Calculated properties

When Tutton salt Cs₂Mg(SO₄)₂·6H₂O is calculated with r²SCAN, the number of 5p electrons per cesium atom in filled states is 6.0, the centre of gravity of the occupied Cs 5p states with respect to the top of the valence band is -5.77 eV, the number of 1s electrons per hydrogen atom in filled states is 0.4, the centre of gravity of the occupied H 1s states with respect to the top of the valence band is -6.89 eV, the number of 3p electrons per sulfur atom in filled states is 1.2 and the centre of gravity of the occupied S 3p states with respect to the top of the valence band is -5.58 eV.

We ran r²SCAN on hexagonal LaRhTl intermetallic in P6̄2m and found that its calculated energy band gap is 0.00 eV.

When hexagonal Y₃Rh₉Sn₃P₂ (yttrium rhodium tin phosphide) in P6̄2m is calculated with r²SCAN, the mean imaginary part of the interband dielectric function from 800 to 2500 nm is 30.

When Cs2TlPaF8 in I-4m2 is calculated with r²SCAN, the VB1–VB2 splitting is 0.72 eV.